Simulation summary

PBE0@PBE gives the (100) facet of YNbO₄ in P2₁ (thickness t = 5.2 Å) a calculated energy gap of 5.28 eV. As measured, bulk YNbO4 (C2/c) has a band gap of 4.1 eV. HSE gives BeZnSnGeP₄ in I-4 a calculated energy gap of 1.77 eV. HSE06@PBE gives the (010) facet of BeZnSTe in Cm (thickness t = 9.7 Å) a calculated energy gap of 2.85 eV. GGA-PBE gives Sc3AlGa4S12 in R3 a calculated energy gap of 1.27 eV. SCC-DFTB (tight binding) predicts that the (0001) surface of Ag in R-3m (4.9 Å film) has a calculated energy gap of 0.00 eV. In experiments on bulk Ag (Fm-3m), the band gap is 0 eV (a metal, no gap). GLLB-SC gives a (001) film of Al2Si2O7 (about 9 Å thick (on the ordered crystal's own axes)) a calculated energy gap of 8.87 eV. r²SCAN predicts that the (010) facet of W₂MoGeSi₅ in Cm (thickness t = 9.1 Å) has a calculated energy gap of 0.00 eV. HSE06@PBE gives a sheet of Sn3S2Se4 in R3 (2 layers) a calculated energy gap of 1.47 eV.